Computed values

## AuCdSb [F-43m], (110) surface, 9.4 Å film
DFT (PBE) results
density of states within about 0.2 eV of the Fermi level: 0.325 states/eV per atom

## 1T-titanium ditelluride, sheet, 2-layer-thick film
DFT-LDA results
density of states within about 0.2 eV of the Fermi level: 0.487 states/eV per atom

## MnP-type NiSi [Pnma], (001) surface, 11.0 Å film
DFT (PBEsol) results
density of states within about 0.2 eV of the Fermi level: 0.376 states/eV per atom

## Au2CuSn3 [P-3m1], (10-10) surface, 7.4 Å film
vdW-DF-cx results
density of states within about 0.2 eV of the Fermi level: 0.547 states/eV per atom

## CrFe2, (10-10) film, about 10 Å thick ({211} on the underlying cubic axes)
DFT (PBEsol) results
density of states within about 0.2 eV of the Fermi level: 1.076 states/eV per atom
spin polarisation near the Fermi level: 5.34 %
largest spin moment on one atom: 2.254 μB

## Ti2GaAs3 [P-6m2], (11-20) surface, 5.4 Å film
DFT (r2SCAN) results
density of states within about 0.2 eV of the Fermi level: 0.415 states/eV per atom

## chromium [Im-3m, no. 229], (001) face, 12.7 Å thick film
vdW-DF2 results
remark: doubtful
density of states within about 0.2 eV of the Fermi level: 0.527 states/eV per atom
spin polarisation near the Fermi level: 12.80 %
largest spin moment on one atom: 2.631 μB

## tantalum carbide [F-43m, no. 216], (110) face, 8.4 Å thick film
DFT-LDA results
density of states within about 0.2 eV of the Fermi level: 0.337 states/eV per atom

## titanium monosilicide [Cmmm, no. 65], (010) face, 8.3 Å thick film
DFT (PBEsol) results
density of states within about 0.2 eV of the Fermi level: 0.843 states/eV per atom

## N6 Nb5 Ta1 [P-62m, no. 189], (10-10) face, 4.4 Å thick film
RPBE results
density of states within about 0.2 eV of the Fermi level: 0.832 states/eV per atom

## VN [P63/mmc], (10-10) surface, 9.5 Å film
RPBE results
density of states within about 0.2 eV of the Fermi level: 0.664 states/eV per atom

## C3 Ge4 Si1 [P3m1, no. 156], (11-20) face, 6.7 Å thick film
DFT (PBE) results
density of states within about 0.2 eV of the Fermi level: 0.235 states/eV per atom

## CuAl4 [Immm], (001) surface, 7.0 Å film
DFT (r2SCAN) results
density of states within about 0.2 eV of the Fermi level: 0.398 states/eV per atom

## rock-salt HfN [Fm-3m], (001) surface, 9.0 Å film
DFT (PBEsol) results
density of states within about 0.2 eV of the Fermi level: 0.430 states/eV per atom

## Pd1 Se1 Te1 [P3m1, no. 156]
DFT (PBEsol) results
density of states within about 0.2 eV of the Fermi level: 0.443 states/eV per atom

## KFe2As2 [I4/mmm], (101) surface, 3.6 Å film
DFT (PBEsol) results
density of states within about 0.2 eV of the Fermi level: 0.665 states/eV per atom
spin polarisation near the Fermi level: -75.17 %
largest spin moment on one atom: 2.376 μB

## Cl1 F1 Ti1 [P6_3/mmc, no. 194], (11-20) face, 6.1 Å thick film
DFT (PBEsol) results
density of states within about 0.2 eV of the Fermi level: 0.702 states/eV per atom
spin polarisation near the Fermi level: 9.50 %
largest spin moment on one atom: 0.694 μB

## Co1 Cr1 Cu1 [Imm2, no. 44], (010) face, 8.7 Å thick film
DFT-LDA results
remark: doubtful
density of states within about 0.2 eV of the Fermi level: 1.489 states/eV per atom

## Au1 Ge1 Sc1 [P6_3mc, no. 186], (10-10) face, 14.9 Å thick film
DFT (r2SCAN) results
density of states within about 0.2 eV of the Fermi level: 0.370 states/eV per atom

## Al1 Nb1 Ru2 [P4/mmm, no. 123], (110) face, 6.5 Å thick film
DFT-LDA results
density of states within about 0.2 eV of the Fermi level: 0.761 states/eV per atom

## Fe1 Ni1 Pd1 [Imm2, no. 44]
WC results
density of states within about 0.2 eV of the Fermi level: 0.720 states/eV per atom
mean Fermi velocity: 3.770 10⁵ m/s
spin polarisation near the Fermi level: -55.48 %
largest spin moment on one atom: 2.863 μB

## PtCuAl4 [I422]
DFT (PBE) results
remark: doubtful: the k-mesh, or the interpolation on it, may be too coarse
density of states within about 0.2 eV of the Fermi level: 0.399 states/eV per atom

## O4 Ta1 Ti1 [I4_1md, no. 109], (110) face, 4.7 Å thick film
DFT (PBEsol) results
density of states within about 0.2 eV of the Fermi level: 0.456 states/eV per atom
spin polarisation near the Fermi level: 79.69 %
largest spin moment on one atom: 0.455 μB

## C5 Nb1 Ta4, (100) film, parent-cubic {211} orientation, thickness of about 9 Å, with replacement of the outermost tantalum by titanium
DFT (PBEsol) results
density of states within about 0.2 eV of the Fermi level: 0.384 states/eV per atom
spin polarisation near the Fermi level: -9.22 %
largest spin moment on one atom: 0.352 μB